Calculated properties

RbAsI₄O₁₂ (#5); HSE06; mass density 4.425 g cm⁻³; average nearest-neighbor distance 1.852 Å; lattice constant a 13.26 Å; lattice constant b 5.721 Å; cell parameter along the c axis 9.000 Å; lattice angle β of the conventional cell 109.0 °
Hg₂PbSiP₄ (#82); r²SCAN; mass density 6.587 g cm⁻³; average nearest-neighbor distance 2.382 Å; lattice constant a 5.817 Å; cell parameter along the c axis 11.33 Å; average of the 4 shortest interatomic distances from the Pb site 2.620 Å
Au6Si2O7 (P2/c); r²SCAN; mass density 10.53 g cm⁻³; average nearest-neighbor distance 1.860 Å; lattice constant a 8.483 Å; lattice constant b 5.441 Å; cell parameter along the c axis 10.38 Å; lattice angle β of the conventional cell 117.2 °
NbVN2 (P-6m2); r²SCAN; mass density 7.315 g cm⁻³; average nearest-neighbor distance 2.124 Å
Ba₅In intermetallic (#123); r²SCAN; mass density 3.890 g cm⁻³; average nearest-neighbor distance 3.995 Å; lattice constant a 4.343 Å; cell parameter along the c axis 18.13 Å; average of the 8 shortest interatomic distances from the In site 3.647 Å
VW₃S₂Se₆ (#187); rev-vdW-DF2; mass density 7.974 g cm⁻³; average nearest-neighbor distance 2.490 Å; lattice constant a 3.269 Å; cell parameter along the c axis 25.66 Å; average of the 6 shortest interatomic distances from the V site 2.481 Å
Mg4Sn3 (Immm), at 2 GPa; r²SCAN; mass density 4.797 g cm⁻³; average nearest-neighbor distance 3.090 Å; change in cell volume -3.701 %
InB4P3N2 (R3m); r2SCAN+rVV10; mass density 4.152 g cm⁻³; average nearest-neighbor distance 1.815 Å; lattice constant a 2.899 Å; cell parameter along the c axis 45.98 Å; d_avg (N site to first-shell neighbours) 1.714 Å
gallium bismuth selenide GaBiSe (#166); r2SCAN+rVV10; mass density 7.726 g cm⁻³; average nearest-neighbor distance 2.714 Å; lattice constant a 3.769 Å; cell parameter along the c axis 37.50 Å; average of the 4 shortest interatomic distances from the Se site 2.810 Å
GeI₃ (#148); HSE06+D3; mass density 4.035 g cm⁻³; average nearest-neighbor distance 2.500 Å; lattice constant a 7.424 Å; cell parameter along the c axis 23.45 Å; d_avg (I site to first-shell neighbours) 2.512 Å
Zr₈Ni intermetallic (#139); r²SCAN; mass density 6.797 g cm⁻³; average nearest-neighbor distance 2.942 Å; lattice constant a 10.90 Å; cell parameter along the c axis 3.243 Å; average of the 14 shortest interatomic distances from the Zr site 3.253 Å
hafnium zirconium lead arsenide HfZr₃Pb₂As₂ (#164), P-3m1 order with 0% unlike pairs; r²SCAN; mass density 9.269 g cm⁻³; average nearest-neighbor distance 2.758 Å; lattice constant a 3.843 Å; cell parameter along the c axis 28.48 Å
RuIrNi₃Al₅ intermetallic (#2), P-1 order with 67% unlike pairs; r²SCAN; mass density 7.437 g cm⁻³; average nearest-neighbor distance 2.432 Å; lattice constant a 6.054 Å; lattice constant b 6.561 Å; cell parameter along the c axis 7.964 Å
HgZnS2 (P63mc); PBEsol; mass density 6.174 g cm⁻³; average nearest-neighbor distance 2.376 Å; lattice constant a 3.954 Å; cell parameter along the c axis 13.11 Å; average of the 4 shortest interatomic distances from the S site 2.439 Å
molybdenum vanadium platinum telluride MoVPt₂Te₈ (#3); r2SCAN+rVV10 (remark: doubtful); mass density 8.165 g cm⁻³; average nearest-neighbor distance 2.666 Å; lattice constant a 6.295 Å; lattice constant b 7.463 Å; cell parameter along the c axis 6.745 Å; lattice angle β of the conventional cell 90.75 °
FeNi2 (Pnma); PBEsol; mass density 8.982 g cm⁻³; average nearest-neighbor distance 2.450 Å; lattice constant a 4.950 Å; lattice constant b 3.483 Å; cell parameter along the c axis 7.430 Å; average of the 12 shortest interatomic distances from the Ni site 2.471 Å [measured: FeNi2 (awaruite, Pm-3m): density 8.1 g/cm³ (natural mineral, specific gravity, minor Co, S and SiO2)]
BaSrCuAsO (Cm); HSE06; mass density 5.481 g cm⁻³; average nearest-neighbor distance 2.341 Å; lattice constant a 13.68 Å; lattice constant b 8.281 Å; cell parameter along the c axis 9.140 Å; lattice angle β of the conventional cell 117.4 °
Ir₂RhCu₂₁ intermetallic (#10); r²SCAN; mass density 10.63 g cm⁻³; average nearest-neighbor distance 2.513 Å; lattice constant a 4.422 Å; lattice constant b 10.30 Å; cell parameter along the c axis 6.248 Å; lattice angle β of the conventional cell 90.25 °
RuRh₃Al₄ intermetallic (#123); r²SCAN; mass density 8.158 g cm⁻³; average nearest-neighbor distance 2.570 Å; lattice constant a 4.207 Å; cell parameter along the c axis 5.953 Å; average of the 12 shortest interatomic distances from the Rh site 2.713 Å
Li₆PO₅I (#216), +2% biaxial strain in the (001) plane; HSE06; mass density 3.050 g cm⁻³; average nearest-neighbor distance 1.878 Å; shortest I nearest-neighbour distance 2.986 Å; first-shell I bond distance (max.) 3.032 Å; lattice strain perpendicular to the (001) planes -1.273 %
V₃Co intermetallic (#223), +2% uniaxial strain along [110]; r²SCAN; mass density 7.093 g cm⁻³; average nearest-neighbor distance 2.376 Å; shortest V nearest-neighbour distance 2.301 Å; first-shell V bond distance (max.) 2.862 Å; average transverse strain -0.570 %
CdPbCu4O6 (Pmm2); r²SCAN; mass density 7.177 g cm⁻³; average nearest-neighbor distance 1.960 Å; lattice constant a 3.977 Å; lattice constant b 10.47 Å; cell parameter along the c axis 3.721 Å; average of the 6 shortest interatomic distances from the Pb site 2.597 Å
iron aluminum germanide Fe₆AlGe (#187), spins alternating (0001) planes; PBEsol; mass density 8.099 g cm⁻³; average nearest-neighbor distance 2.457 Å
HfSiO₄ (hafnium silicate) (#216), +2.4% uniaxial strain along [110]; r²SCAN; mass density 3.250 g cm⁻³; average nearest-neighbor distance 1.672 Å; shortest Hf nearest-neighbour distance 1.927 Å; first-shell Hf bond distance (max.) 1.941 Å; average transverse strain -0.986 % [measured: unstrained HfSiO4 (hafnon, zircon type, I41/amd): density 6.976 g/cm³ (from X-ray cell)]